DFT results

Calculations on ScZn2 (P-3m1, #164) with DFT-r2SCAN yield a density of electronic states g(E) within roughly 0.2 eV on either side of the Fermi level of 0.518 states/eV per atom, a free-carrier plasma energy averaged over all directions of 4.572 eV, an intraband plasma frequency ω_p (E ∥ ab) of 4.198 eV, an ω_p ∥ c of 5.242 eV, a ρ × λ (directional average) of 12.48 10⁻¹⁶ Ω m² and a ρλ perpendicular to the c-axis of 14.26 10⁻¹⁶ Ω m².
With SevenNet-0 (machine-learned potential), we obtain for AgNaSn2F6 (R3) a bulk modulus K of 19 GPa.
With PET-OMAD-S (machine-learned potential), we obtain for Sr2Ca2Cd2P2BiSb (Cm, #8) a G_VRH of 24.32 GPa, a Young's modulus (Voigt–Reuss–Hill average) of 60.70 GPa, a Poisson's ratio (Voigt–Reuss–Hill average) of 0.248, a polycrystalline longitudinal sound velocity of 3.726 km/s, an aggregate shear-wave velocity V_S of 2.157 km/s and a Debye temperature from elastic wave velocities of 235.5 K.
With DFT-HSE06, we obtain for InGaAsBi (P3m1, #156) (remark: without LO-TO splitting) a highest Γ-point phonon frequency of 237 cm⁻¹.
With vdW-DF3-opt1, we obtain for HfTeHBr (R3m, #160) a calculated band gap of 1.47 eV.
Calculations on BaSrLa4Cd2O10 (I422) with DFT-PBEsol yield a calculated minimum direct band gap of 2.882 eV.
Calculations on AlInGa4P4Sb2 (P1, #1) with DFT-HSE06 yield a largest normal-mode wavenumber at the simulation cell's Brillouin-zone center of 418.3 cm⁻¹ and an alloy formation enthalpy from the Cm parent compounds InGa2P2Sb and AlGa2P2Sb of 2.308 meV atom⁻¹.
With PBEsol+D3(BJ), we obtain for F (C2/m) a V/N of 14.2 A^3/atom.
With mBJ, we obtain for IrGaS (Pmn21, #31) a hole effective mass (harmonic mean over directions) of 0.375 mₑ.
Calculations on HgMg2ZnSeTe3 (Amm2) with MACE-MPA-0 (machine-learned potential) yield a bulk modulus K of 37 GPa.
Calculations on ScZnGa5 (P4/mmm, #123) with HISS yield a density of electronic states g(E) within roughly 0.2 eV on either side of the Fermi level of 0.269 states/eV per atom.
With DFT-r2SCAN, we obtain for Ca3Cd2P4 (C2/m, #12) a lowest zone-center optical phonon frequency (negative if imaginary) of 75.65 cm⁻¹.
Calculations on Sn2F3Br (Cmcm, #63) with SOGGA yield an average high-frequency dielectric constant of 4.377 and a direction-averaged n(0) of 2.092.
Calculations on SnSi3 (Cm, #8) with GFN1-xTB (tight binding) yield a V/N of 24.1 A^3/atom.
With DFT-r2SCAN, we obtain for AlB2-type ZrB2 (P6/mmm, #191) ((10-10) in-plane biaxial strain of +1%) (remark: without LO-TO splitting) a highest Γ-point phonon frequency of 776 cm⁻¹.
With EAM (force field), we obtain for PdNi2Al (P4/mmm) a V/N of 13.5 A^3/atom.